Task: estimate the HSE06 result for a N-for-C substitution (site 5 of 7) in C7 Nb3 Ta1 Ti3 (space group R3m, rhombohedral) (14.3% N).
Answer: mean density of states in a window of roughly ±0.4 eV centred on E_F 0.245 states/eV per atom

Task: estimate the r²SCAN result for a Zr-for-Ti substitution in B2 Ti1 (space group P-3m1, trigonal) (1 in 18).
Answer: mean density of states in a window of roughly ±0.4 eV centred on E_F 0.130 states/eV per atom

Task: estimate the r²SCAN result for a Cd-for-Bi substitution in Ba1 Bi2 Pd4 (space group P4_2/mnm, tetragonal) (1 in 8).
Answer: mean density of states in a window of roughly ±0.4 eV centred on E_F 0.524 states/eV per atom

Task: estimate the optB88-vdW result for a neutral S vacancy (site 1 of 2) in Sc4S3 (space group Cmmm) (28-atom cell).
Answer: mean density of states in a window of roughly ±0.4 eV centred on E_F 0.657 states/eV per atom

Q: What does LDA give for a Ru-for-Sb substitution in Cu3 S4 Sb1 (space group Pmn2_1, orthorhombic) (1 in 4)?
A: The mean density of states in a window of roughly ±0.4 eV centred on E_F is 0.309 states/eV per atom.

Q: What does HSE06 give for a C-for-N substitution (site 3 of 6) in Al2 In2 N3 Sb1 (space group Pm, monoclinic) (1 in 12)?
A: The mean density of states in a window of roughly ±0.4 eV centred on E_F is 0.070 states/eV per atom.

Task: estimate the PBEsol result for the neutral Pb vacancy in Fe1 O6 Pb2 Ta1 (space group Amm2, orthorhombic) (30-atom cell) (remark: not the ground state; doubtful: the moment doesn't fit the electron count, so bands are partly filled on this k-mesh).
Answer: mean density of states in a window of roughly ±0.4 eV centred on E_F 0.214 states/eV per atom, spin polarisation of the electronic states near the Fermi level -34.66 %, total spin magnetic moment of the cell 11.86 Bohr magnetons and maximum atom-resolved spin moment 3.221 Bohr magnetons

Task: estimate the PBEsol result for Al9 Mo1 Pt1 W1 (space group P312, trigonal).
Answer: mean density of states in a window of roughly ±0.4 eV centred on E_F 0.470 states/eV per atom

Q: What does r²SCAN give for a Pb-for-Sb substitution in Ag2 Sb1 Sn1 Te4 (space group P2/m, monoclinic) (1 in 4) (remark: doubtful)?
A: The mean density of states in a window of roughly ±0.4 eV centred on E_F is 0.309 states/eV per atom.

Task: estimate the LDA result for Al1 Ca2 O6 Ru1 (space group Fm-3m, cubic) (remark: not the ground state).
Answer: mean density of states in a window of roughly ±0.4 eV centred on E_F 0.475 states/eV per atom, spin polarisation of the electronic states near the Fermi level -0.38 % and maximum atom-resolved spin moment 0.244 Bohr magnetons

Task: estimate the HISS result for Mo1 P2 (space group Cmc2_1, orthorhombic).
Answer: mean density of states in a window of roughly ±0.4 eV centred on E_F 0.105 states/eV per atom

Task: estimate the PBEsol result for Nb5 Pd1 Se8 (space group Pm, monoclinic) (far pair).
Answer: mean density of states in a window of roughly ±0.4 eV centred on E_F 0.431 states/eV per atom and energy change ΔE on forming the pair from isolated defects 0.023 eV